I2O5W2 (C2/m, monoclinic); HSE06 with spin-orbit coupling; share of Rashba's pattern in the conduction edge's spins in HSE06 0.00 %; valley splitting of the valence edge in HSE06 0.000 meV; excess of the least direct gap over the band gap with spin-orbit coupling in HSE06 0.00 eV